{"compound": "V2C", "space_group": "P-3m1", "system": "on the lattice of Ta2C", "method": "AM05", "density of states within about 0.2 eV of the Fermi level [states/eV per atom]": 1.089, "mean Fermi velocity [10⁵ m/s]": 1.494}
{"compound": "Zr2V3Mo2", "space_group": "R-3m", "method": "HSE06 hybrid DFT", "remark": "doubtful: this method may have relaxed the cell to another structure than the given one", "density of states within about 0.2 eV of the Fermi level [states/eV per atom]": 0.961}
{"compound": "rhombohedral ordered Mg0.5Zn0.5In", "space_group": "R-3m, rhombohedral", "method": "DFT-LDA", "remark": "doubtful: the k-mesh, or the interpolation on it, may be too coarse", "density of states within about 0.2 eV of the Fermi level [states/eV per atom]": 0.335}
{"compound": "tetragonal tin monosulfide (SnS)", "space_group": "I4/mmm, tetragonal", "method": "DFT (PBEsol)", "density of states within about 0.2 eV of the Fermi level [states/eV per atom]": 0.076}
{"compound": "orthorhombic Sn2IrMg", "space_group": "Cmcm, orthorhombic", "method": "WC", "density of states within about 0.2 eV of the Fermi level [states/eV per atom]": 0.292}
{"compound": "trigonal Co2Ag2In3Sb3", "space_group": "P3m1, trigonal", "system": "constrained to the In3Cu2Co2Sb3 lattice", "method": "SCAN", "density of states within about 0.2 eV of the Fermi level [states/eV per atom]": 0.426}
{"compound": "rhombohedral Ga2NiFe4", "space_group": "R-3m, rhombohedral", "system": "under biaxial strain of -0.75% in the (0001) plane", "method": "r2SCAN meta-GGA", "density of states within about 0.2 eV of the Fermi level [states/eV per atom]": 0.472, "spin polarisation near the Fermi level [%]": -21.27, "largest spin moment on one atom [μB]": 2.603, "energy relative to the unstrained cell [meV/atom]": 1.702, "mean in-plane stress, positive in tension [GPa]": -2.811}
{"compound": "orthorhombic AuV4", "space_group": "Fmmm, orthorhombic", "method": "r2SCAN meta-GGA", "density of states within about 0.2 eV of the Fermi level [states/eV per atom]": 1.038}
{"compound": "orthorhombic Cu3Na2O4", "space_group": "Immm, orthorhombic", "method": "DFT (PBEsol)", "density of states within about 0.2 eV of the Fermi level [states/eV per atom]": 0.529}
{"compound": "tetragonal titanium tritelluride (TiTe3)", "space_group": "P4/mmm, tetragonal", "system": "+2% equibiaxial strain in (110), other strain components zero", "method": "HSE06 hybrid DFT", "density of states within about 0.2 eV of the Fermi level [states/eV per atom]": 0.286, "spin polarisation near the Fermi level [%]": 22.46, "largest spin moment on one atom [μB]": 1.633}
{"compound": "rhombohedral Mn3V4", "space_group": "R-3m, rhombohedral", "method": "r2SCAN meta-GGA", "density of states within about 0.2 eV of the Fermi level [states/eV per atom]": 0.556}
{"compound": "orthorhombic CuIrRuNb", "space_group": "Pmmm, orthorhombic", "system": "under biaxial strain of +1.2% in the (001) plane", "method": "optB88-vdW", "density of states within about 0.2 eV of the Fermi level [states/eV per atom]": 0.954, "mean Fermi velocity [10⁵ m/s]": 2.860, "energy relative to the unstrained cell [meV/atom]": 4.111, "mean in-plane stress, positive in tension [GPa]": 3.841}